When the (100) surface of HfNbSn (I4/mmm) (8.0 Å film) is calculated with r²SCAN+SOC, the work function is 4.35 eV.

We ran DFT (PBEsol) on the (010) facet of potassium cadmium tin phosphide (K2Cd3SnP4) (Cm) (film 6.4 angstroms in thickness) and found that its work function is 4.15 eV.

When a (010)-oriented ordered GaP0.5Sb0.5 surface (C2/m) (film 5.5 angstroms in thickness) is calculated with HISS, the work function is 4.20 eV.

When a (110)-oriented intermetallic TaNbWMo surface (F-43m) (film 6.8 angstroms in thickness) is calculated with DFT (PBEsol), the work function is 4.76 eV.